GaSb(1 1 0) surface, 4.3 Å film by hybrid DFT (HSE06) -> electron affinity 3.58 eV [experiment: electron affinity = 4.06 eV (single crystal, (110) face, photoelectric threshold minus gap)]
S3Sb2 in C2/m, two-dimensional crystal, 2 layers by HSE06@PBE -> electron affinity 4.58 eV
quartz-type GeO2(0001) surface, 9.6 Å film by WC -> electron affinity 4.77 eV
ordered LiCl0.5I0.5(11-20) surface in R-3m, 10.0 Å film by DFT-PBE -> electron affinity 2.17 eV